First-principles data

Formula; System; Functional; Result
the transition state of the gas-phase abstraction Ir(EtCp)(CO)2 + NH2 → Ir(cyclo[C(CHCH3)CHCHCHCH])(CO)2 + NH3; doublet path; ωB97X-D3(BJ); "distance between the C and H atoms of the bond being broken 1.27 Å; bond order (Mayer) of the C–H bond undergoing cleavage 0.59; N···H separation in the nascent bond 1.33 Å; Mayer bond order of the developing nitrogen–hydrogen bond 0.47"
transition state of the gas-phase abstraction Hf(N(CH3)2)3Cp + H → Hf(CH3NCH2)(N(CH3)2)2Cp + H2; reaction path with spin multiplicity 2; ωB97X-D3(BJ); "distance between the C and H atoms of the bond being broken 1.22 Å; bond order (Mayer) of the C–H bond undergoing cleavage 0.69; interatomic distance of the nascent H-H bond 1.16 Å; Mayer bond order for the newly forming hydrogen–hydrogen bond 0.25"